DFT results

compound & symmetry & case & theory & remark & result \\
\hline
ordered PbSnSeTe0.5S0.5 & Cm, #8 & ε_[010] = -0.8%, uniaxial & DFT (r2SCAN) & doubtful: the cells may differ in a second way, such as a distortion that only some of them made, so their differences needn't come from the stated change & lowest optical phonon at the zone centre (negative if imaginary) 21.40 cm⁻¹ \\
Cu2GaGe3 & P-4m2, #115 & - & MACE-MPA-0 (machine-learned potential) & - & lowest optical phonon at the zone centre (negative if imaginary) 35.22 cm⁻¹ \\
MgLa2HfO6 & R-3 & on the lattice of MgLa2GeO6 & r²SCAN+D3(BJ) & - & lowest optical phonon at the zone centre (negative if imaginary) -63.98 cm⁻¹; mean electronic relative permittivity 4.522; long-wavelength refractive index (mean over directions) 2.127; birefringence (extraordinary less ordinary index) -0.087 \\
Lu3RhNi2 & P4/mmm & on the lattice of Sc3RhNi2 & HSE12s & - & lowest optical phonon at the zone centre (negative if imaginary) 67.03 cm⁻¹ \\
Ba2ZrPbO6 & I4/m, #87 & - & r²SCAN+rVV10 & - & lowest optical phonon at the zone centre (negative if imaginary) 24.14 cm⁻¹ \\
AsNS2F6 & C2/m, #12 & under 1.5 GPa pressure & rVV10 & - & lowest optical phonon at the zone centre (negative if imaginary) 63.20 cm⁻¹ \\
FeC2N2S2 & C2/m, #12 & under uniaxial strain of +1.5% in the [100] direction, other dimensions fixed & rVV10 & not the ground state & lowest optical phonon at the zone centre (negative if imaginary) 117.2 cm⁻¹ \\
InGa5P5Sb & P3m1, #156 & +1.2% equibiaxial strain in (0001) & DFT-PBEsol & - & lowest optical phonon at the zone centre (negative if imaginary) 35.47 cm⁻¹ \\
PdAl2 & Fm-3m, #225 & +3.6% biaxial (001) strain at constant perpendicular cell length & DFT (r2SCAN) & - & lowest optical phonon at the zone centre (negative if imaginary) 205.3 cm⁻¹ \\
W2MoRu & Fm-3m & on the lattice of Nb2MoRu & hybrid DFT (HSE06) & - & lowest optical phonon at the zone centre (negative if imaginary) -122.0 cm⁻¹ \\
BaLaPt2Bi2 & P-3m1, #164 & lattice parameters set to BaLaNi2Bi2 values & hybrid DFT (HSE06) & - & lowest optical phonon at the zone centre (negative if imaginary) 47.54 cm⁻¹ \\
LaCu4In & F-43m, #216 & - & vdW-DF3-opt1 & - & lowest optical phonon at the zone centre (negative if imaginary) 102.6 cm⁻¹ \\
La2NiGaC & P4/mmm, #123 & - & DFT-PBEsol & - & lowest optical phonon at the zone centre (negative if imaginary) 25.92 cm⁻¹ \\
ordered Mg0.4Hg0.6S0.8Se0.2 & R3m, #160 & - & DFT (r2SCAN) & - & lowest optical phonon at the zone centre (negative if imaginary) 18.23 cm⁻¹ \\
CaInMnF6 & P312, #149 & - & DFT-PBEsol & - & lowest optical phonon at the zone centre (negative if imaginary) -260.8 cm⁻¹ \\
FeGaGe & F-43m, #216 & - & DFT (r2SCAN) & - & lowest optical phonon at the zone centre (negative if imaginary) 183.6 cm⁻¹ \\